When InBr3 adsorbed on hydroxylated α-Al2O3(0001), with 15.3 bridging OH per nm² (coverage 0.73 per nm², intact) is calculated with RPBE-D3//r2SCAN+rVV10 (remark: not checked against measurements; counts from the monomer, though the vapour can be largely dimers), the adsorption energy, negative when adsorption is favourable is -2.01 eV.
When Rh(CH2CHCH2)3 adsorbed on Rh(111) precovered with 1.9 CH2CHCH2 per nm² (1.57 nm² cell) is calculated with r2SCAN+rVV10//rev-vdW-DF2 (remark: the same calculation in rev-vdW-DF2 missed its lab check on clean surfaces; the slab's lower magnetic state isn't used), the surface binding energy of the adsorbate, E_b (negative if bound) is -1.41 eV.
When CpH adsorbed on Si-terminated HfSi(210) (axes b < c < a) is calculated with optB88-vdW//rev-vdW-DF2 (remark: the same calculation in rev-vdW-DF2 missed its lab check), the surface binding energy of the adsorbate, E_b (negative if bound) is -1.12 eV and the energy of formation from CH4(g) and H2(g) is 4.85 eV.
We ran rev-vdW-DF2 on Al(hfac)(CH3)2 adsorbed on Ru(0001) (hfac: hexafluoroacetylacetonate) (remark: this method missed its lab check; some starts fell apart, so it may be short-lived) and found that its surface binding energy of the adsorbate, E_b (negative if bound) is -2.75 eV and its formation energy with Al(s), CH4(g), H2O(g), HF(g) and H2(g) as reference species is 6.41 eV.